Relaxed structures from a DFT study of the etch step Cl2(g) → Cl (on 2 Au) + Cl (on 3 Au) (Cl2 breaking its Cl-Cl bond) on bare Au(111)

They can include metastable forms and reference structures, such as a clean host or a free molecule. Learned potentials proposed many of the starting structures, and made any amorphous part.

A slab (Au64Cl2), relaxed in r2SCAN+rVV10 with the first 32 atoms held:
66
Lattice="11.5975 0 0 -5.7987 10.0437 0 0 0 25" pbc="T T F"
Au 0 1.674 6
Au 2.899 1.674 6
Au 5.799 1.674 6
Au 8.698 1.674 6
Au -1.45 4.185 6
Au 1.45 4.185 6
Au 4.349 4.185 6
Au 7.248 4.185 6
Au -2.899 6.696 6
Au 0 6.696 6
Au 2.899 6.696 6
Au 5.799 6.696 6
Au -4.349 9.207 6
Au -1.45 9.207 6
Au 1.45 9.207 6
Au 4.349 9.207 6
Au 1.45 0.837 8.367
Au 4.349 0.837 8.367
Au 7.248 0.837 8.367
Au 10.148 0.837 8.367
Au 0 3.348 8.367
Au 2.899 3.348 8.367
Au 5.799 3.348 8.367
Au 8.698 3.348 8.367
Au -1.45 5.859 8.367
Au 1.45 5.859 8.367
Au 4.349 5.859 8.367
Au 7.248 5.859 8.367
Au -2.899 8.37 8.367
Au 0 8.37 8.367
Au 2.899 8.37 8.367
Au 5.799 8.37 8.367
Au 2.892 0.004 10.731
Au 5.788 0.002 10.727
Au 8.686 0.003 10.729
Au 11.587 0.011 10.712
Au 1.435 2.514 10.713
Au 4.333 2.517 10.714
Au 7.243 2.517 10.712
Au 10.143 2.513 10.713
Au -0.009 5.029 10.728
Au 2.888 5.023 10.713
Au 5.788 5.027 10.719
Au 8.69 5.023 10.712
Au -1.457 7.54 10.726
Au 1.438 7.539 10.725
Au 4.342 7.542 10.713
Au 7.235 7.542 10.714
Au -0.016 1.683 13.122
Au 2.869 1.706 13.117
Au 5.783 1.716 13.078
Au 8.696 1.704 13.113
Au -1.476 4.174 13.113
Au 1.447 4.174 13.117
Au 4.336 4.195 13.12
Au 7.229 4.196 13.116
Au -0.015 6.63 13.085
Au -2.943 6.689 13.078
Au 2.912 6.688 13.083
Au 5.783 6.701 13.12
Au -4.391 9.217 13.116
Au 4.359 9.214 13.117
Au -1.535 9.256 13.09
Au 1.502 9.251 13.085
Cl -0.048 8.416 15.19
Cl -0.059 8.401 17.499

A slab (Au64Cl2), relaxed in r2SCAN+rVV10 with the first 32 atoms held:
66
Lattice="11.5975 0 0 -5.7987 10.0437 0 0 0 25" pbc="T T F"
Au 0 1.674 6
Au 2.899 1.674 6
Au 5.799 1.674 6
Au 8.698 1.674 6
Au -1.45 4.185 6
Au 1.45 4.185 6
Au 4.349 4.185 6
Au 7.248 4.185 6
Au -2.899 6.696 6
Au 0 6.696 6
Au 2.899 6.696 6
Au 5.799 6.696 6
Au -4.349 9.207 6
Au -1.45 9.207 6
Au 1.45 9.207 6
Au 4.349 9.207 6
Au 1.45 0.837 8.367
Au 4.349 0.837 8.367
Au 7.248 0.837 8.367
Au 10.148 0.837 8.367
Au 0 3.348 8.367
Au 2.899 3.348 8.367
Au 5.799 3.348 8.367
Au 8.698 3.348 8.367
Au -1.45 5.859 8.367
Au 1.45 5.859 8.367
Au 4.349 5.859 8.367
Au 7.248 5.859 8.367
Au -2.899 8.37 8.367
Au 0 8.37 8.367
Au 2.899 8.37 8.367
Au 5.799 8.37 8.367
Au 2.886 0.006 10.717
Au 5.791 0.004 10.717
Au 8.694 0.004 10.714
Au 11.588 0.005 10.719
Au 1.441 2.513 10.718
Au 4.34 2.514 10.719
Au 7.24 2.514 10.718
Au 10.139 2.511 10.718
Au -0.007 5.018 10.717
Au 2.893 5.023 10.719
Au 5.79 5.025 10.72
Au 8.689 5.022 10.715
Au -1.458 7.535 10.724
Au 1.445 7.535 10.718
Au 4.343 7.536 10.718
Au 7.237 7.538 10.715
Au -0.012 1.676 13.116
Au 2.885 1.683 13.117
Au 5.788 1.683 13.111
Au 8.687 1.675 13.114
Au -1.464 4.18 13.108
Au 1.444 4.181 13.117
Au 4.341 4.188 13.115
Au 7.237 4.186 13.114
Au -2.92 6.694 13.097
Au -0.002 6.682 13.084
Au 2.898 6.697 13.11
Au 5.788 6.699 13.115
Au -4.366 9.21 13.113
Au -1.47 9.225 13.091
Au 1.443 9.215 13.095
Au 4.338 9.21 13.114
Cl -0.208 7.048 16.153
Cl -1.255 8.747 16.318
